{"formula": "CrBr2", "sg": "Pnnm", "xc": "r²SCAN+U+rVV10", "formation energy per atom [eV per atom]": -0.95, "expt.": "CrBr2 (monoclinic, C2/m): formation enthalpy = -302.1 kJ/mol (298 K)"}
{"formula": "CaCu2Si2", "sg": "I4/mmm", "case": "no spin", "xc": "r2SCAN meta-GGA", "formation energy per atom [eV per atom]": -0.43}
{"formula": "LiNb3Te6", "sg": "P-3m1", "xc": "r²SCAN+D4", "formation energy per atom [eV per atom]": -0.64}
{"formula": "Sm2RhAg", "sg": "Fm-3m", "xc": "GGA-PBE", "formation energy per atom [eV per atom]": -0.49}
{"formula": "KNiO2", "sg": "P4_12_12", "xc": "r²SCAN+U", "formation energy per atom [eV per atom]": -1.19}
{"formula": "Ba4CaCdBi4", "sg": "I222", "xc": "r²SCAN+rVV10", "formation energy per atom [eV per atom]": -1.04}
{"formula": "BAsO3", "sg": "Fdd2", "xc": "r2SCAN meta-GGA", "formation energy per atom [eV per atom]": -1.84}
{"formula": "NbCoBC", "sg": "P4/nmm", "xc": "GGA-PBE", "formation energy per atom [eV per atom]": -0.29}
{"formula": "Mg2OsH6", "sg": "Fm-3m", "xc": "r2SCAN meta-GGA", "formation energy per atom [eV per atom]": -0.40}
{"formula": "barium metaphosphate", "sg": "C2", "xc": "r2SCAN meta-GGA", "formation energy per atom [eV per atom]": -2.68}
{"formula": "Mg2Ga", "sg": "P-62c", "xc": "r2SCAN meta-GGA", "formation energy per atom [eV per atom]": -0.15, "expt.": "formation enthalpy = -27.2 kJ/mol (derived from measured fusion and liquid mixing enthalpies, fusion and mixing calorimetry)"}
{"formula": "PaZrIr6", "sg": "P4/mmm", "xc": "r2SCAN meta-GGA", "formation energy per atom [eV per atom]": -0.85}
{"formula": "LiAcSb2", "sg": "P4/nmm", "xc": "r2SCAN meta-GGA", "formation energy per atom [eV per atom]": -1.05}
{"formula": "ScMgAg", "sg": "P4/nmm", "case": "non-spin-polarized", "xc": "r2SCAN meta-GGA", "formation energy per atom [eV per atom]": -0.15}
{"formula": "VCrRh6", "sg": "P63/mmc", "xc": "r2SCAN meta-GGA", "formation energy per atom [eV per atom]": -0.26}
{"formula": "Ni3PdS4", "sg": "P4_2/m", "xc": "GGA-PBE", "formation energy per atom [eV per atom]": -0.36}